First-principles data

atomic I adsorbed on Ru/Si-terminated CsCl-type RuSi(110) precovered with 12.3 O per nm², 0.97 nm² cell by RPBE//rev-vdW-DF2 (remark: the same calculation in rev-vdW-DF2 missed its lab check on clean surfaces; the surface itself rearranges; the layer rearranges into a lower form than its reference; the layer has a lower arrangement that the search missed; the search may have missed a lower arrangement of the layer; may include a further rebuilding of the surface) => energy of adsorption (negative = exothermic) -1.48 eV, adsorption energy penalty vs. the clean surface (positive = weaker binding) 0.63 eV
SiO adsorbed on Si-terminated Mo3Si(110) precovered with 11.8 O per nm², simulation cell of 1.35 nm² in the surface plane by r2SCAN+rVV10//rev-vdW-DF2 (remark: the same calculation in rev-vdW-DF2 missed its lab check on clean surfaces; the surface itself rearranges; the layer rearranges into a higher form than its reference, and a lower one may exist; the layer has a lower arrangement that the search missed) => energy of adsorption (negative = exothermic) -2.72 eV, adsorption energy penalty vs. the clean surface (positive = weaker binding) 0.39 eV
Sn(NMe2)4 adsorbed on GaN(0001), with OH on three in four of the top Ga atoms and H2O on the rest, molecular adsorption, coverage 0.95 nm⁻² by ωB97M-V//r2SCAN+rVV10 (remark: not checked against measurements; the slab has an unscreened polarization field; the surface is metastable, as it has a lower form) => adsorption energy, defined as E(adsorbate/surface) − E(surface) − E(free adsorbate) -1.01 eV
CH3OH(ads) on CO-precovered Mo(110) with a CO areal density of 7.1 × 10^14 cm⁻², simulation cell of 1.12 nm² in the surface plane by rev-vdW-DF2 (remark: this method missed its lab check on clean surfaces) => energy of adsorption (negative = exothermic) -1.17 eV, adsorption energy penalty vs. the clean surface (positive = weaker binding) -0.33 eV
MoH2Cp2 adsorbed on Si-terminated tetragonal MoSi2(112) precovered with 19.4 Mo per nm², simulation cell of 1.65 nm² in the surface plane by RPBE//rev-vdW-DF2 (remark: the same calculation in rev-vdW-DF2 missed its lab check on clean surfaces; an adsorbate's ring lies on the surface, and has nearly left its metal; an adsorbed state may be short-lived) => energy of adsorption (negative = exothermic) -2.27 eV
N2O adsorbed on Ir(111) precovered with 2.9 PF3 per nm², 1.03 nm² cell by r2SCAN+rVV10//rev-vdW-DF2 (remark: the same calculation in rev-vdW-DF2 missed its lab check on clean surfaces) => energy of adsorption (negative = exothermic) -0.82 eV, adsorption energy penalty vs. the clean surface (positive = weaker binding) -0.07 eV
Al(CH3)2Cl adsorbed on Al-terminated γ-TiAl(110) precovered with 8.8 CH3 per nm², 1.37 nm² cell by r2SCAN+rVV10//rev-vdW-DF2 (remark: the same calculation in rev-vdW-DF2 missed its lab check on clean surfaces; the surface itself rearranges; the layer rearranges into a lower form than its reference; an adsorbed state may be short-lived; the layer has a lower arrangement that the search missed; the search may have missed a lower arrangement of the layer; may include a further rebuilding of the surface; the layer is metastable; the slab's lower magnetic state isn't used) => energy of adsorption (negative = exothermic) -0.54 eV
CO2* on Al/Ru-terminated RuAl(110) by rev-vdW-DF2 (remark: this method missed its lab check) => energy of adsorption (negative = exothermic) -0.64 eV, formation energy (gas-phase references: H2O, CH4, H2) 1.34 eV
SiMe3Cl adsorbed on hydroxylated α-Al2O3(0001), with 5.1 terminal OH and 5.1 bridging OH per nm², molecular adsorption, coverage 0.73 nm⁻² by r2SCAN+rVV10 (remark: not checked against measurements; at best metastable, as a reacted form is lower in r2SCAN+rVV10) => adsorption energy, defined as E(adsorbate/surface) − E(surface) − E(free adsorbate) -0.46 eV
SiH2Cl2 on Si-terminated MnP-type RhSi(011) (cell axes b < a < c) pre-covered with 17.7 F/nm², simulation cell of 1.58 nm² in the surface plane by rev-vdW-DF2 (remark: this method missed its lab check on clean surfaces; the surface itself rearranges; the layer rearranges into a lower form than its reference; an adsorbed state may be short-lived; the layer has a lower arrangement that the search missed; may include a further rebuilding of the surface) => energy of adsorption (negative = exothermic) -0.31 eV, adsorption energy penalty vs. the clean surface (positive = weaker binding) 0.16 eV
SiH3(NMe2) adsorbed on Si(100)-(2×1), with one Br on each dimer atom, molecular adsorption, coverage 0.85 nm⁻² by rev-vdW-DF2//r2SCAN+rVV10 (remark: not checked against measurements) => adsorption energy, defined as E(adsorbate/surface) − E(surface) − E(free adsorbate) -0.35 eV
Al(CH3)3(ad) on a Rh(111) slab preloaded with 1.9 acac ligands per nm², 1.57 nm² cell, acac: acetylacetonate by RPBE//rev-vdW-DF2 (remark: the same calculation in rev-vdW-DF2 missed its lab check on clean surfaces; an adsorbed state may be short-lived) => energy of adsorption (negative = exothermic) -0.10 eV